{"formula": "Y8SiSe4S3", "sg": "R-3m", "xc": "r2SCAN", "resistivity times mean free path along worst axis [×10⁻¹⁶ Ω m²]": 32.0}
{"formula": "Pd12Al3Sb", "sg": "#123", "xc": "r2SCAN", "resistivity times mean free path along worst axis [×10⁻¹⁶ Ω m²]": 18.6}
{"formula": "Sr2LaNi9", "sg": "#166", "xc": "r2SCAN", "resistivity times mean free path along worst axis [×10⁻¹⁶ Ω m²]": 24.0, "spin polarisation of current [%]": -3}
{"formula": "La2AsTe", "sg": "#123", "xc": "r2SCAN+rVV10", "resistivity times mean free path along worst axis [×10⁻¹⁶ Ω m²]": 22.8}
{"formula": "Sc2Hf2Zr5", "sg": "#12", "xc": "r2SCAN", "resistivity times mean free path along worst axis [×10⁻¹⁶ Ω m²]": 17.3}
{"formula": "VMoSb4", "sg": "Cm", "xc": "r2SCAN", "resistivity times mean free path along worst axis [×10⁻¹⁶ Ω m²]": 111}
{"formula": "ScPt6Sn", "sg": "#123", "xc": "r2SCAN", "resistivity times mean free path along worst axis [×10⁻¹⁶ Ω m²]": 17.0}
{"formula": "La3Pd3Cu2", "sg": "#63", "xc": "r2SCAN", "resistivity times mean free path along worst axis [×10⁻¹⁶ Ω m²]": 44.8}
{"formula": "Mo3Rh3Pd2", "sg": "Immm", "xc": "r2SCAN", "resistivity times mean free path along worst axis [×10⁻¹⁶ Ω m²]": 16.3}
{"formula": "Au3Bi", "sg": "#194", "xc": "r2SCAN", "resistivity times mean free path along worst axis [×10⁻¹⁶ Ω m²]": 16.3}
{"formula": "WFeB2", "sg": "#38", "xc": "r2SCAN", "resistivity times mean free path along worst axis [×10⁻¹⁶ Ω m²]": 13.5, "spin polarisation of current [%]": -25}
{"formula": "Sr3Pt2Sn7", "sg": "Cmmm", "xc": "r2SCAN", "resistivity times mean free path along worst axis [×10⁻¹⁶ Ω m²]": 36.0}
{"formula": "Y6SnP2Se3", "sg": "#12", "xc": "r2SCAN", "resistivity times mean free path along worst axis [×10⁻¹⁶ Ω m²]": 30.9}
{"formula": "SmPd2Al3", "sg": "#191", "xc": "r2SCAN", "resistivity times mean free path along worst axis [×10⁻¹⁶ Ω m²]": 14.3}
{"formula": "LiScGe", "sg": "#189", "xc": "r2SCAN", "resistivity times mean free path along worst axis [×10⁻¹⁶ Ω m²]": 156}
{"formula": "MnPd12Ag3", "sg": "#123", "xc": "r2SCAN", "resistivity times mean free path along worst axis [×10⁻¹⁶ Ω m²]": 9.65, "spin polarisation of current [%]": 27}
{"formula": "Ca2RhN2", "sg": "#139", "xc": "r2SCAN", "resistivity times mean free path along worst axis [×10⁻¹⁶ Ω m²]": 38.0}
{"formula": "Nb4Ni4Si7", "sg": "I4/mmm", "xc": "r2SCAN", "resistivity times mean free path along worst axis [×10⁻¹⁶ Ω m²]": 28.1}
{"formula": "PdCuAs6", "sg": "#12", "xc": "r2SCAN", "resistivity times mean free path along worst axis [×10⁻¹⁶ Ω m²]": 25.4}
{"formula": "Mn3Rh3Pt2", "sg": "#65", "xc": "r2SCAN", "resistivity times mean free path along worst axis [×10⁻¹⁶ Ω m²]": 16.7}
{"formula": "Sc4Ga2O", "sg": "#139", "xc": "r2SCAN", "resistivity times mean free path along worst axis [×10⁻¹⁶ Ω m²]": 70.2}
{"formula": "Zr2Ir3Ga9", "sg": "#63", "xc": "r2SCAN", "resistivity times mean free path along worst axis [×10⁻¹⁶ Ω m²]": 96.8}
{"formula": "Ti4C3S", "sg": "#194", "xc": "r2SCAN", "resistivity times mean free path along worst axis [×10⁻¹⁶ Ω m²]": 39.1}
{"formula": "Ca2Pt3GaAl4", "sg": "#115", "xc": "r2SCAN", "resistivity times mean free path along worst axis [×10⁻¹⁶ Ω m²]": 28.0}